formula & case & functional & remark & result \\
\hline
bare W(110) & reaction Ru(tmm)(CO)3 → C7H5O3Ru* + H* (by C-H scission; Ru(tmm)(CO)3 = tricarbonyl(trimethylenemethane)ruthenium) at a full inhibitor layer of ethanol (bound by EtOH → C2H5O* + ½ H2; 6.7 per nm²), 1.48 nm² cell & r²SCAN+rVV10 & not checked against measurements; the inhibitors move aside, over an unknown barrier & energy change of reaction from isolated reactants to adsorbed products 1.45 eV \\
Mo(PhEt) adsorbed on Mo(321) & PhEt: ethylbenzene & optB88-vdW//rev-vdW-DF2 & the same calculation in rev-vdW-DF2 missed its lab check & formation energy relative to Mo(s), CH4(g) and H2(g) 5.37 eV \\
In–Sb bond cleavage in InCl2(H2O)-SbH2 (a cluster model of InSb) by OH⁻ in aqueous solution & hydrolysis reaction, 3 additional explicit waters, etchant concentration 1 mol/L & ωB97M-V/SMD//B3LYP-D4 & this method missed its lab check; no saddle was found, so a constrained structure stands in for it; includes the metal's uptake of water; the metal may hold too few waters & Gibbs energy of the first transition state relative to the separated reactants (In-Sb breaks, 25 °C) 75.2 kJ/mol \\
gaseous GaH2(AsH3) & name: (arsine)dihydridogallium & PBE0-D3(BJ)//ωB97X-D3(BJ) & not checked against measurements & vertical ionization energy 6.84 eV; AIE 5.99 eV; vertical electron affinity 0.53 eV; adiabatic electron affinity Eea 1.08 eV; anion vertical electron detachment energy (VEDE) 1.42 eV \\
reaction Rh(CH3)(PF3)2* + H* → Rh(PF3)2* + CH4* on the Rh(111) surface & - & rev-vdW-DF2 & this method missed its lab check & E_act vs. separately adsorbed reactants 0.63 eV \\
aqueous conversion of [Ni(C6H5O7)(H2O)3]⁻ (octahedral, triplet, ligand bound by 1 alcohol OH and 2 carboxyl O, protonated at coordinated alcohol O) to [Ni(C6H5O7)(H2O)4]⁻ (octahedral, triplet, ligand bound by 1 alcohol OH and 1 carboxyl O, protonated at coordinated alcohol O) & balanced by liquid water; ligand, in any protonation state: citrate & PBE0-D3(BJ)/SMD//B3LYP-D4 with no outer waters & not checked against measurements & ΔG⦵ at 25 °C 28.0 kJ/mol \\
free-standing β-Ga2O3 (-201) slab (C2/m phase) with 6 cation layers & 4 H2O adsorbed per side per 45 Å², (2×1) surface unit cell, indices of the 12.2 × 3.0 × 5.8 Å bulk cell & r²SCAN+rVV10 & not checked against measurements & percent change in the distance between cation planes 1 and 2 with respect to the bulk (counting inward from each surface and averaging the two) 2.2 %; percent change in the distance between cation planes 2 and 3 with respect to the bulk (counting inward from each surface and averaging the two) -1.0 %; percent change in the distance between cation planes 3 and 4 with respect to the bulk (counting inward from each surface and averaging the two) 0.9 % \\
SnF4 adsorbed on silanol-terminated α-cristobalite SiO2(101), 4.9 single (non-geminal) silanols per nm² & not dissociated, surface concentration 0.61E14 cm-2 & RPBE-D3//r²SCAN+rVV10 & the same calculation in r2SCAN+rVV10 missed its lab check & E_slab+ads − E_slab − E_ads,free -0.89 eV \\